surface-hydroxylated m-ZrO2(-111) (4.5 OH_br/nm²), Zr atom (in C5H5Zr; bonded to 5 C, and to 3 O of the surface) of the adsorbed product of the step O-H* + (O)2Zr(C5H5)(NMe2)* → (O)3Zr(C5H5)* + HNMe2 (earlier: ZrCp(NMe2)3 binds at O-H and loses NMe2 as HNMe2, then the grafted group loses NMe2 as HNMe2 to another O-H), adsorbed at a surface density of 0.75 × 10¹⁴ per cm² by r2SCAN on r2SCAN+rVV10 geometries (remark: the product may have lower forms) -> ground-state q_Bader(Zr) 2.40 e, Bader charge of Zr with the core hole (hole charge included) 2.38 e, screening electrons gained by the adsorbate with the core hole (Bader count, which overstates charge transfer) 0.64